Compound  Space group  Functional  Spectral reflectance R(λ) at 450 nm [%]  Spectral reflectance R(λ) at 550 nm [%]  Spectral reflectance R(λ) at 633 nm [%]  Spectral reflectance R(λ) at 650 nm [%]
V2CP MAX phase  #194  r2SCAN  44  52  52  52
ScHfZr4  #71  r2SCAN  58  54  53  53
Ti3Rh4In  #51  r2SCAN  52  48  45  45
HfZrCu2Si4  #99  r2SCAN  50  51  55  56
YMgAgIn  #216  r2SCAN  55  46  48  49
VMn2Al3  #99  r2SCAN  52  50  49  51
LaMg2Ga2  #139  r2SCAN  54  57  57  57
NbNiB  #12  r2SCAN  51  50  51  52
Cu3Si  Pm-3m  r2SCAN  52  78  81  80
Y6C2AsS3  C2/m  r2SCAN  27  28  29  29
La2Rh4AuSb3  #115  r2SCAN  47  49  46  47
AgSeS  P2/m  r2SCAN  13  30  40  42
V4C  I41/amd  r2SCAN  58  56  58  59
Y8Pt3Se4S  #166  r2SCAN  24  21  23  24
Ca3Ag2In4  #12  r2SCAN  54  66  68  68
Mg3Rh5B2  #127  r2SCAN  49  50  52  53
Sc3AgS  Pnma  r2SCAN  36  41  48  51
La3Ir2Ga9  #71  r2SCAN  53  56  57  58
Ba3Pd2Sb3  #63  r2SCAN+rVV10  36  31  31  30
Ti2IrPdCu2Ga2  #115  r2SCAN  41  48  55  55
Sc2Mg2Fe  I4/mmm  r2SCAN  57  59  63  63
CaAs2P  #2  r2SCAN  41  39  37  37
Sr2NiZnGa2  #72  r2SCAN  49  54  59  59
Sr3Mg3Ga8  Immm  r2SCAN  64  60  58  58
Mg2Au8Ge  #71  r2SCAN  65  71  74  74
Hf3NiIr2Ga2Al  Amm2  r2SCAN  49  47  54  54
ZrTaIr2  #38  r2SCAN  52  52  51  51
Sr2Pt6GeP  #59  r2SCAN  52  51  48  48
Y4Cu2AgAl  #166  r2SCAN  40  45  47  48
Mg2Rh2P  #127  r2SCAN  43  48  49  47
Sr3Mg4Au4  #71  r2SCAN  60  70  73  73
Y3Rh7Ge4  C2/m  r2SCAN  53  57  57  57